orthorhombic Co8Pt (space group Cmcm)
functional: r²SCAN+rVV10
shear modulus: 87 GPa
Young's modulus E: 233 GPa

trigonal La3MoSi6O18 (space group P3)
functional: r2SCAN meta-GGA
shear modulus: 35 GPa
Young's modulus E: 91 GPa

trigonal La4ZrN4 (space group P-3m1)
functional: r2SCAN meta-GGA
shear modulus: 26 GPa
Young's modulus E: 70 GPa

hexagonal Al4GeC4 (space group P63mc)
functional: r2SCAN meta-GGA
shear modulus: 130 GPa
Young's modulus E: 312 GPa

cubic SrBi3 (space group Pm-3m)
functional: r2SCAN meta-GGA
shear modulus: 13 GPa
Young's modulus E: 35 GPa

cubic In7AlSb8 (space group F-43m)
functional: r²SCAN+rVV10
shear modulus: 23 GPa
Young's modulus E: 60 GPa

Sr5Mn5O13 (space group P4/m)
functional: r²SCAN+rVV10
shear modulus: 92 GPa
Young's modulus E: 228 GPa

cubic IrZn3 (space group Pm-3m)
functional: r2SCAN meta-GGA
shear modulus: 60 GPa
Young's modulus E: 160 GPa

cubic TiVMo2 (space group Fm-3m)
functional: r2SCAN meta-GGA
shear modulus: 30 GPa
Young's modulus E: 87 GPa

SmHf2Rh3 (space group P4/mmm)
functional: r2SCAN meta-GGA
shear modulus: 41 GPa
Young's modulus E: 112 GPa

tetragonal RbInTe2 (space group I4/mcm)
functional: r²SCAN+rVV10
shear modulus: 13 GPa
Young's modulus E: 33 GPa

beta′-MoO3
functional: r²SCAN+U+rVV10
shear modulus: 30 GPa
Young's modulus E: 75 GPa

orthorhombic Th3Al4 (space group Immm)
functional: r²SCAN+rVV10
shear modulus: 48 GPa
Young's modulus E: 120 GPa

monoclinic Ag8CuCd3Sn4Se12S4 (space group Cm)
functional: r²SCAN+rVV10
shear modulus: 12 GPa
Young's modulus E: 33 GPa

cubic Sn15MoTe16 (space group Im-3m)
functional: r²SCAN+rVV10
shear modulus: 29 GPa
Young's modulus E: 72 GPa

orthorhombic Rb2Te3 (space group Pnma)
functional: r²SCAN+rVV10
shear modulus: 8 GPa
Young's modulus E: 21 GPa

trigonal BiIn2Te3 (space group P-3m1)
functional: r²SCAN+rVV10
shear modulus: 18 GPa
Young's modulus E: 47 GPa

trigonal GaGeO3 (space group P-31m)
functional: r2SCAN meta-GGA
shear modulus: 64 GPa
Young's modulus E: 165 GPa

BaSr7Rh8Te8O48 (space group C2)
functional: r2SCAN meta-GGA
shear modulus: 45 GPa
Young's modulus E: 118 GPa

rhombohedral Sn5Se6 (space group R-3m)
functional: r²SCAN+rVV10
shear modulus: 15 GPa
Young's modulus E: 41 GPa

tetragonal Hf4PdAg (space group P4/mmm)
functional: r2SCAN meta-GGA
shear modulus: 51 GPa
Young's modulus E: 134 GPa

hexagonal Hf5ZrN6 (space group P63/mcm)
functional: r2SCAN meta-GGA
shear modulus: 184 GPa
Young's modulus E: 450 GPa

rhombohedral Hf2TiN (space group R-3m)
functional: r2SCAN meta-GGA
shear modulus: 84 GPa
Young's modulus E: 211 GPa

tetragonal BaAgTl3 (space group I4mm)
functional: r2SCAN meta-GGA
shear modulus: 14 GPa
Young's modulus E: 37 GPa